r2SCAN meta-GGA gives hexagonal magnesium copper silicide MgCuSi [P63/mmc, no. 194] an rms Fermi velocity of 10.70 10⁵ m/s, an ωp (E ∥ a) of 6.12 eV, an intraband plasma frequency for b-axis polarisation of 6.12 eV and an ωp (E ∥ c) of 9.63 eV.